Computed values

Q: What does DFT (r2SCAN) give for CaIrO4 (P2/c)?
A: The net magnetization is 0.00 μ_B/atom.

Q: What does r2SCANh give for HgSnSr (P63mc)?
A: The net magnetization is 0.00 μ_B/atom.

Task: estimate the DFT (r2SCAN) result for CoIn2Ir3Ni (Aem2).
Answer: net magnetization 0.55 μ_B/atom

Q: What does DFT (r2SCAN) give for Ga2O2Zn (P-1)?
A: The net magnetization is 0.00 μ_B/atom.

Task: estimate the DFT (r2SCAN) result for Cr3Tb3Te4 (Pm) (remark: 4f moments left out).
Answer: net magnetization 0.00 μ_B/atom

Q: What does DFT (r2SCAN) give for In2N5NbZn2 (C2)?
A: The net magnetization is 0.00 μ_B/atom.

Q: What does r2SCANh give for sanmartinite (zinc tungsten oxide)?
A: The net magnetization is 0.00 μ_B/atom.

Task: estimate the DFT (r2SCAN) result for SrTiC (P4/nmm) (remark: the magnetic order is undecided).
Answer: net magnetization 0.04 μ_B/atom

Q: What does DFT (r2SCAN) give for Cr2GaGe (P21/m)?
A: The net magnetization is 0.00 μ_B/atom.

Task: estimate the DFT (r2SCAN) result for AgNbO4 (P2/c).
Answer: net magnetization 0.00 μ_B/atom

Q: What does r2SCAN+U give for CaO6Ti2Y (P21)?
A: The net magnetization is 0.10 μ_B/atom.

Q: What does DFT (r2SCAN) give for CuF2Hf (P2/c) (remark: the magnetic order is undecided)?
A: The net magnetization is 0.00 μ_B/atom.

Q: What does r2SCAN+U give for CrO8V3 (P-1)?
A: The net magnetization is 0.42 μ_B/atom.

Task: estimate the DFT (r2SCAN) result for cesium dichloroiodate (R-3m).
Answer: net magnetization 0.00 μ_B/atom

Q: What does r2SCAN+rVV10 give for Sc3RhO6 (R-3)?
A: The net magnetization is 0.00 μ_B/atom.

Q: What does r2SCAN+rVV10 give for Au3KTe2 (P-3m1)?
A: The net magnetization is 0.00 μ_B/atom.

Task: estimate the r2SCAN+rVV10 result for In5S4Sc (P2/m).
Answer: net magnetization 0.00 μ_B/atom

Q: What does DFT (r2SCAN) give for Ti3Rh2 (I4/mmm)?
A: The net magnetization is 0.00 μ_B/atom.

Q: What does r2SCAN+rVV10 give for YRuO4(O2)Cl (P-1)?
A: The net magnetization is 0.00 μ_B/atom.

Q: What does DFT (r2SCAN) give for H3MgNi (Pm-3m)?
A: The net magnetization is 0.00 μ_B/atom.

Q: What does DFT (r2SCAN) give for CuPtTa (Imm2)?
A: The net magnetization is 0.00 μ_B/atom.

Task: estimate the DFT (r2SCAN) result for Al2CaFe (Cmcm).
Answer: net magnetization 0.53 μ_B/atom

Task: estimate the DFT (r2SCAN) result for Al4PdPt4Rh2Y (I4/mmm).
Answer: net magnetization 0.00 μ_B/atom

Q: What does DFT (r2SCAN) give for BaCuScS3 (Cmcm)?
A: The net magnetization is 0.00 μ_B/atom.